Simulation summary

With HSE06-D3(BJ)//r²SCAN+rVV10, we obtain for the reaction N-H* + ZrCp(NMe2)3 → N-Zr(C5H5)(NMe2)2* + HNMe2 (first ligand exchange) on β-Si3N4(0001), surface coverage 6.0 NH2 nm⁻² and 6.0 NH nm⁻² (1.50 nm² cell) (remark: not checked against measurements; includes a rearrangement after desorption) a desorption energy of the gaseous product of -0.46 eV.
With ωB97M-V//r²SCAN+rVV10, we obtain for the etch step *Ga + *OH + HCl(g) → *Ga-Cl + H2O(g) (HCl turning OH into H2O) on GaN(0001), with OH on three in four of the top Ga atoms and H2O on the rest (1.05 nm² cell) (remark: not checked against measurements; a better way to the gas may need less; other bonds change too; the polar slab has an unscreened field; the surface is metastable, as it has a lower form) a desorption energy of the gaseous product of 0.33 eV.